First-principles data

## Cs2Se3 (Cmc2_1, No. 36)
rSCAN results
remark: doubtful: it includes the strain energy of another functional's geometry
formation energy per atom: -0.95 eV atom⁻¹

## ZrTiO4 (P2/c)
rSCAN results
remark: doubtful: it includes the strain energy of another functional's geometry
formation energy per atom: -3.51 eV atom⁻¹
experimental value: ZrTiO4 (Pbcn): formation enthalpy -2024.1 kJ/mol (298 K)

## Y2ScInAlN5 (Imm2)
SevenNet-l3i5 (machine-learned potential) results
formation energy per atom: -1.13 eV atom⁻¹

## ordered Ta0.5Nb0.5Mo0.5W0.5Se4 (Pmm2, No. 25)
rSCAN results
remark: doubtful: it includes the strain energy of another functional's geometry
formation energy per atom: -0.82 eV atom⁻¹

## CoSO (P3m1, No. 156), sheet, 1 layer thick
PBE+D3(BJ) results
formation energy per atom: -0.43 eV atom⁻¹

## ordered Hf0.5Zr0.25Ti0.25O2 (P2, No. 3)
revTPSS results
remark: doubtful: it includes the strain energy of another functional's geometry
formation energy per atom: -3.35 eV atom⁻¹

## ordered Li9Si3.5Ge0.5 (P3m1, No. 156)
r2SCAN meta-GGA results
remark: doubtful: it includes the strain energy of another functional's geometry
formation energy per atom: -0.27 eV atom⁻¹

## NiAl2 (Immm, No. 71)
DFT (PBE) results
formation energy per atom: -0.38 eV atom⁻¹

## Te5Se3 (Pm-3m, No. 221)
DFT-LDA results
remark: doubtful: it includes the strain energy of another functional's geometry
formation energy per atom: 0.04 eV atom⁻¹

## ZrSiN2O (Cc, No. 9)
DFT (PBE) results
formation energy per atom: -1.81 eV atom⁻¹

## Ba3Ti2NbO9 (P-3m1, No. 164)
RPBE results
remark: doubtful: it includes the strain energy of another functional's geometry
formation energy per atom: -2.99 eV atom⁻¹

## Bi3Sb3Se4Te5 (Cm)
PBE+D3(BJ) results
formation energy per atom: -0.26 eV atom⁻¹

## ScGaN2 (P3m1)
PET-MAD-S 1.6 (machine-learned potential) results
formation energy per atom: -1.24 eV atom⁻¹

## ThCr2Si2-type BaRu2As2 (I4/mmm, No. 139)
r2SCAN meta-GGA results
remark: doubtful: it includes the strain energy of another functional's geometry
formation energy per atom: -0.82 eV atom⁻¹

## In2Ga4PAs5 (Pm, No. 6)
DFT-LDA results
formation energy per atom: -0.28 eV atom⁻¹

## ordered PbTe0.5Se0.5 (Pmc2_1, No. 26)
DFT-LDA results
remark: doubtful: it includes the strain energy of another functional's geometry
formation energy per atom: -0.40 eV atom⁻¹